compound	system	method	remark	integrated IR absorption intensity per cell, polarised along the surface normal [km/mol]
α-cristobalite SiO2(101) with 4.9 single silanols per nm²	band of the rock of CH3 bonded to C (mixed with the C-C stretch of CH3 bonded to C; rock of CH2 bonded to C and N; the 2nd highest in wavenumber of 7 such; 6 modes per cell) at the reacting site after the step O-H* + Hf(NEt2)4 → O-Hf(NEt2)3* + HNEt2, 1.6 nm² cell	rev-vdW-DF2	not checked against measurements; the product may have lower forms	30